First-principles data

trigonal Ni6Cu3Sn2Sb (P-3m1), Pd atom occupying a Ni lattice site (Pd_Ni) (next to 4 Cu, 1 Sb and 3 Sn), 1/24 substitution by r2SCAN meta-GGA → substitution energy -0.33 eV
orthorhombic ordered Mg0.2Zn0.8O (Immm), (010) surface, film thickness 4.3 Å by r²SCAN+D3(BJ) → surface energy 1.12 J/m2
trigonal Y3Sb2S (P-3m1), (10-10) surface, film thickness 3.6 Å by r2SCAN meta-GGA → surface energy 1.33 J/m2
orthorhombic LiO3 (Imm2) by optB88-vdW → density of states within about 0.2 eV of the Fermi level 0.195 states/eV per atom, mean Fermi velocity 3.428 10⁵ m/s
orthorhombic NiSn2 (Pnma), (010) surface, film thickness 4.0 Å by r²SCAN+rVV10 → work function 4.59 eV
SrCo2Sb2 (I4/mmm), (101) surface, 4.0 Å film by HISS (remark: doubtful: it includes the strain energy of another functional's geometry) → surface energy 0.47 J/m2
rhombohedral Ag3Cu2Al2 (R3m), (11-20) surface, film thickness 4.2 Å by PET-MAD-S 1.6 (machine-learned potential) → surface energy 1.26 J/m2
NaH4AsO5 (P21/m), N substituting for O (next to 1 As and 3 H), 10% N by HSE06 hybrid DFT → calculated gap between filled and empty levels 2.452 eV, net spin moment of the cell 1 μB, largest spin moment on one atom 0.577 μB